Compound	Symmetry	System	Theory	Remark	Result
beta-Si<sub>3</sub>N<sub>4</sub>	-	Si–Si defect pair (Si<sub>N</sub>–Si<sub>N</sub>)	HSE06 hybrid DFT	-	ε(2+/0) − E<sub>v</sub> 1.20 eV; E<sub>c</sub> − ε(2+/0) 4.58 eV; ε(0/2-) − E<sub>v</sub> 4.97 eV; E<sub>c</sub> − ε(0/2-) 0.81 eV
orthorhombic Ca<sub>2</sub>TiO<sub>4</sub>	Pnma, #62	O interstitial (O<sub>i</sub>)	HSE06 hybrid DFT	-	ε(1+/0) − E<sub>v</sub> 0.85 eV; E<sub>c</sub> − ε(1+/0) 4.98 eV; ε(0/1-) − E<sub>v</sub> 2.70 eV; E<sub>c</sub> − ε(0/1-) 3.13 eV; ε(1-/2-) − E<sub>v</sub> 3.02 eV; E<sub>c</sub> − ε(1-/2-) 2.81 eV
orthorhombic CaBi<sub>2</sub>Ta<sub>2</sub>O<sub>9</sub>	-	F replacing O (F<sub>O</sub>), site 4a: 0 0.33 0.43	HSE06 hybrid DFT	further charges may be stable	ε(1+/0) − E<sub>v</sub> 4.25 eV; E<sub>c</sub> − ε(1+/0) 0.00 eV
trigonal AlSnSbO<sub>6</sub>	P-31c, #163	Sn-on-Sb antisite (Sn<sub>Sb</sub>)	r2SCAN with HSE06 band edges	further charges may be stable	ε(0/1-) − E<sub>v</sub> 1.38 eV; E<sub>c</sub> − ε(0/1-) 2.18 eV
olivine-type MgAl<sub>2</sub>S<sub>4</sub>	-	Si replacing Al (Si<sub>Al</sub>), 4c site (0.41, 0.25, 0.91)	DD-RSH-CAM	-	ε(1+/1-) − E<sub>v</sub> 3.62 eV; E<sub>c</sub> − ε(1+/1-) 1.11 eV
tetragonal SrZnPF	P4/nmm, #129	F-on-P antisite (F<sub>P</sub>)	HSE06 hybrid DFT	further charges may be stable	ε(2+/0) − E<sub>v</sub> 0.41 eV; E<sub>c</sub> − ε(2+/0) 1.30 eV
SrSi6N8	Imm2	N vacancy, site 4c at 0.21 0 0.56	DD-RSH-CAM	further charges may be stable	ε(1-/2-) − E<sub>v</sub> 4.88 eV; E<sub>c</sub> − ε(1-/2-) 0.51 eV; ε(2-/3-) − E<sub>v</sub> 5.07 eV; E<sub>c</sub> − ε(2-/3-) 0.32 eV
monoclinic CsOH·3H<sub>2</sub>O	P2<sub>1</sub>/c, #14	F replacing O (F<sub>O</sub>), 4e site (0.3, 0.53, 0.11)	DD-RSH-CAM	-	ε(1+/1-) − E<sub>v</sub> 7.09 eV; E<sub>c</sub> − ε(1+/1-) 2.44 eV
alpha-Al<sub>2</sub>O<sub>3</sub>	-	C–Cu defect pair (C<sub>O</sub>–Cu<sub>i</sub>)	r2SCAN meta-GGA	a level of C_O–Cu_i may be missing	ε(1+/0) − E<sub>v</sub> 2.91 eV; ε(0/1-) − E<sub>v</sub> 4.37 eV
monoclinic PdGeSeS<sub>2</sub>	C2/m, #12	N replacing S (N<sub>S</sub>), Wyckoff site 4i, x = 0.13, y = 0, z = 0.96	HSE06 hybrid DFT	-	ε(0/1-) − E<sub>v</sub> 0.78 eV; E<sub>c</sub> − ε(0/1-) 1.26 eV
tetragonal MgBeS<sub>2</sub>	I-42d, #122	S monovacancy (V<sub>S</sub>)	DD-RSH-CAM	further charges may be stable	ε(2+/1+) − E<sub>v</sub> 2.75 eV; E<sub>c</sub> − ε(2+/1+) 2.25 eV; ε(1+/0) − E<sub>v</sub> 3.00 eV; E<sub>c</sub> − ε(1+/0) 2.00 eV; ε(0/2-) − E<sub>v</sub> 4.98 eV; E<sub>c</sub> − ε(0/2-) 0.02 eV
AgCuS	Cmcm	P on S's site	r2SCAN with HSE06 band edges	-	ε(0/1-) − E<sub>v</sub> 0.04 eV; E<sub>c</sub> − ε(0/1-) 0.98 eV
monoclinic Na<sub>2</sub>MgSi<sub>5</sub>O<sub>12</sub>	P2/c, #13	Si-on-Mg antisite (Si<sub>Mg</sub>)	HSE06 hybrid DFT	further charges may be stable	ε(2+/1+) − E<sub>v</sub> 4.32 eV; E<sub>c</sub> − ε(2+/1+) 2.69 eV; ε(1+/0) − E<sub>v</sub> 4.64 eV; E<sub>c</sub> − ε(1+/0) 2.36 eV
monoclinic HfO2	P21/c	Ba on Hf's site next to N on O's site	r2SCAN meta-GGA	-	ε(2+/1-) − E<sub>v</sub> 1.19 eV; ε(1-/3-) − E<sub>v</sub> 2.35 eV
monoclinic Ba<sub>2</sub>Y<sub>2</sub>O<sub>5</sub>	C2/m, #12	La replacing Ba (La<sub>Ba</sub>)	HSE06 hybrid DFT	-	ε(1+/0) − E<sub>v</sub> 4.31 eV; E<sub>c</sub> − ε(1+/0) 0.04 eV
monoclinic Mg<sub>2</sub>Te<sub>2</sub>O<sub>7</sub>	Cm, #8	Te monovacancy (V<sub>Te</sub>)	DD-RSH-CAM	-	ε(2+/1+) − E<sub>v</sub> 0.37 eV; E<sub>c</sub> − ε(2+/1+) 5.78 eV; ε(1+/1-) − E<sub>v</sub> 3.05 eV; E<sub>c</sub> − ε(1+/1-) 3.11 eV; ε(1-/2-) − E<sub>v</sub> 3.70 eV; E<sub>c</sub> − ε(1-/2-) 2.45 eV
tetragonal CuAlGeS<sub>4</sub>	I-4, #82	Si replacing Al (Si<sub>Al</sub>)	r2SCAN with HSE06 band edges	-	ε(1-/2-) − E<sub>v</sub> 2.78 eV; E<sub>c</sub> − ε(1-/2-) 0.19 eV; ε(2-/3-) − E<sub>v</sub> 2.91 eV; E<sub>c</sub> − ε(2-/3-) 0.06 eV
monoclinic Sc<sub>4</sub>SeS<sub>5</sub>	C2/m, #12	H in an interstitial position (H<sub>i</sub>)	r2SCAN with HSE06 band edges	-	ε(1+/0) − E<sub>v</sub> 0.97 eV; E<sub>c</sub> − ε(1+/0) 0.02 eV
monoclinic BaSb<sub>2</sub>Se<sub>4</sub>	P2<sub>1</sub>/c, #14	F replacing Se (F<sub>Se</sub>), 4e site (0.23, 0.16, 0.57)	r2SCAN+rVV10 with HSE06 band edges	-	ε(1+/1-) − E<sub>v</sub> 0.85 eV; E<sub>c</sub> − ε(1+/1-) 0.80 eV
cubic HfS<sub>2</sub>	Fd-3m, #227	S monovacancy (V<sub>S</sub>)	r2SCAN with HSE06 band edges	further charges may be stable	ε(2+/1+) − E<sub>v</sub> 1.42 eV; E<sub>c</sub> − ε(2+/1+) 0.02 eV; ε(1+/0) − E<sub>v</sub> 1.43 eV; E<sub>c</sub> − ε(1+/0) 0.00 eV
Ge-I	-	vacancy–H defect pair (V<sub>Ge</sub>–H<sub>i</sub>)	r2SCAN meta-GGA	at or just beyond a band edge in HSE06	ε(1+/0) − E<sub>v</sub> -0.11 eV
Pr2(HPO3)3·H2O	P21/c	Zr on Pr's site, site 4e at 0.09 0.21 0.46	r2SCAN with HSE06 band edges	4f levels left out	ε(1+/0) − E<sub>v</sub> 5.07 eV; E<sub>c</sub> − ε(1+/0) 2.35 eV; ε(0/1-) − E<sub>v</sub> 6.54 eV; E<sub>c</sub> − ε(0/1-) 0.89 eV
triclinic GaSe<sub>2</sub>	P1, #1	Cl replacing Se (Cl<sub>Se</sub>), site 1a: 0.5 0.89 0.24	r2SCAN+rVV10 with HSE06 band edges	-	ε(1+/1-) − E<sub>v</sub> 0.80 eV; E<sub>c</sub> − ε(1+/1-) 0.80 eV
tetragonal CdZn<sub>3</sub>Se<sub>4</sub>	P-4m2, #115	Se interstitial (Se<sub>i</sub>)	HSE06 hybrid DFT	-	ε(1+/0) − E<sub>v</sub> 0.23 eV; E<sub>c</sub> − ε(1+/0) 1.87 eV